With HISS, we obtain for indium vacancy near the interface of (110)-oriented In₀.₅Ga₀.₅As with Al₂O₃ (2.6 Å deep in In₀.₅Ga₀.₅As at the lower interface 2, In₀.₅Ga₀.₅As(110)/Al₂O₃, 4 As neighbours) (remark: one site in one model; one charge is only metastable; includes a wider rearrangement of the stack; the carrier is trapped on other atoms nearby; the defect moves or rebonds away from this site; not converged with the cell's size; an unsure charge correction; the same calculation in HSE06 missed its lab check) an energy of the -1/-2 transition level relative to the valence-band edge of In₀.₅Ga₀.₅As of 1.23 eV.
Calculations on a V_As–H complex near the pseudomorphic In₀.₅Ga₀.₅As/InP(001) interface (located in In₀.₅Ga₀.₅As, interface 1 at a distance of 0.8 Å) with TASK (remark: one site in one model; one charge is only metastable; its depth differs with its charge; the same calculation in HSE06 missed its lab check) yield an energy of the +2/0 transition level relative to the valence-band edge of In₀.₅Ga₀.₅As of -0.01 eV.